Gd(Ta) in 2H-tantalum disulfide (12.5% Gd doping) was studied in rVV10, where its N(E) within ~0.4 eV of EF equals 0.546 states/eV per atom, its spin polarization near EF equals 2.77 %, its total spin moment per cell equals 7.007 μ_B and its highest spin moment of any atom equals 6.911 μ_B. Within HSE06, the (010) surface of PdGa3Sn (P21/m) (3.9 Å film) (remark: doubtful: it includes the strain energy of another functional's geometry) is found to have a surface energy of 0.6 J m⁻². Within HSE06, orthorhombic ordered Cd0.5Hg0.5Te (001) (#62) (18.0 Å thick film) is found to have a computed minimum vertical band gap of 1.520 eV. A freestanding sheet of monoclinic Sn4VSe10 (#12) (thickness 1 layer) was studied in HSE03, where its highest spin moment of any atom equals 1.733 μ_B. Ba(Ca) in orthorhombic SnGa6AgCa2 (#21) (1-in-6 replacement) was studied in PBEsol, where its energy of substitution equals -0.3 eV. tetragonal NiCaSiGe2 (#107) was studied in MACE-MPA-0 (machine-learned potential), where its heat of formation equals -0.4 eV per atom. Within r2SCAN, rhombohedral Al3Ga2PAs4 (11-20) (#160) (4.0 Å thick film) is found to have a computed energy band gap of 2.2 eV. Within rMS-RPBEl, SnGe2Si4 (P1) is found to have a N(E) within ~0.4 eV of EF of 0.095 states/eV per atom. Neutral F(i) in orthorhombic Bi3TlCs4 (#25) (simulation box of 32 atoms) was studied in LDA, where its N(E) within ~0.4 eV of EF equals 0.419 states/eV per atom. Ba2IrO6 (Fm-3m) was studied in HSE03, where its N(E) within ~0.4 eV of EF equals 0.566 states/eV per atom. Within rMS-RPBEl, Ge substituting for Si in PuSi (Pnma) (25% Ge) is found to have a N(E) within ~0.4 eV of EF of 2.588 states/eV per atom, a spin polarization near EF of 88.80 %, a total spin moment per cell of 23.7 μ_B and a highest spin moment of any atom of 5.412 μ_B. Within Stillinger-Weber (force field), orthorhombic Hg3SSeTe (#44) is found to have an average volume per atom of 29 Å^3/atom. Bi4O7 (P-1) was studied in TPSS (remark: doubtful: it includes the strain energy of another functional's geometry), where its heat of formation equals -1.1 eV per atom. Within HSE06, a neutral Sb-on-Ga antisite (site 2 of 4) in Ga4AlAsSb4 (Cm) (30-atom cell) is found to have a computed max. energy gap near EF of 0.404 eV. Ga(Si) (next to 3 Ni and 6 Ti) in hexagonal NiTiSi (#189) (1-in-9 replacement) was studied in LDA (remark: doubtful: it includes the strain energy of another functional's geometry), where its energy of substitution equals 1.1 eV. Within HSE06, trigonal CuNi2Co2 (10-10) (#164) (6.4 Å thick film) (remark: doubtful: it includes the strain energy of another functional's geometry) is found to have a surface energy of 1.8 J m⁻². Neutral Zr(Mg) (next to 10 Mg and 2 Zr) in hexagonal ZrMg14Ca (#187) (simulation box of 32 atoms) was studied in r2SCAN, where its N(E) within ~0.4 eV of EF equals 0.579 states/eV per atom. Within PBEsol, cubic CoRuMgSi (#216) is found to have a computed energy band gap of 0.0 eV. hexagonal In5Sr (10-10) (#191) (13.4 Å thick film) was studied in LDA, where its N(E) within ~0.2 eV of EF equals 0.670 states/eV per atom. Within r²SCAN+D3(BJ), neutral Sb(i) in trigonal Ga6PSb5 (#156) (simulation box of 36 atoms) is found to have a computed max. energy gap near EF of 0.226 eV and a computed highest occupied to lowest unoccupied eigenvalue gap of 0.000 eV. orthorhombic Ga6Sc4Y2La3 (#22) was studied in PET-MAD-S 1.6 (machine-learned potential), where its heat of formation equals -0.5 eV per atom. Sc4Hf4Bi3As (I4mm) was studied in HSE06 (remark: doubtful: it includes the strain energy of another functional's geometry), where its ΔE_mix vs. P4/nmm ScHfBi and P4/nmm ScHfAs equals 29.40 meV atom⁻¹. A slab model of the (110) surface of CuPd2Mg (approx. thickness 11 Å, Au instead of the outermost Cu) was studied in vdW-DF, where its N(E) within ~0.2 eV of EF equals 0.238 states/eV per atom. A (001) film of TiSe2 (about 8 Å thick, with Te for the outermost Se) was studied in r2SCAN, where its WF equals 5.0 eV. orthorhombic Sr4STe2Se (#65) was studied in r2SCAN, where its ΔE_mix vs. Cmmm Sr4SSe3 and Cmmm Sr4STe3 equals 40.58 meV atom⁻¹. rhombohedral PdIr2Cr (10-10) (#166) (7.7 Å thick film) was studied in HSE06, where its WF equals 4.8 eV. Within r2SCAN, neutral Mo(i) in tetragonal Mo2SrSi2C (#123) (vs. pure elements, 24 atoms/cell) is found to have an E_f of 4.5 eV. A vanadium-for-Ti substitution (next to 1 S and 5 Se) in a sheet of Ti2Hf3S4Se6 (1-in-4 replacement) was studied in r2SCAN, where its lattice parameter along the a axis equals 3.627 Å, its cell length b equals 15.84 Å, its thickness excluding van der Waals radii equals 3.218 Å, its avg. dopant–NN distance (6 neighbors) equals 2.542 Å and its relative variation of the area per atom equals -0.772 %. Within PBEsol, Pt(Au) in rhombohedral Zn3AuMg4 (#166) (1-in-4 replacement) is found to have a N(E) within ~0.4 eV of EF of 0.304 states/eV per atom. Within HSE06, orthorhombic Cu5Pt6Sb (001) (#71) (5.9 Å thick film) is found to have a computed energy band gap of 0.0 eV. Within r2SCAN, monoclinic Pd7Cr3 (010) (#12) (7.7 Å thick film) (remark: not the ground state) is found to have a N(E) within ~0.2 eV of EF of 0.949 states/eV per atom, a spin polarization near EF of 68.80 % and a highest spin moment of any atom of 3.848 μ_B. tetragonal Al2ScSi (#119) was studied in optB88-vdW, where its N(E) within ~0.2 eV of EF equals 0.354 states/eV per atom and its mean Fermi speed equals 6.200 10⁵ m/s.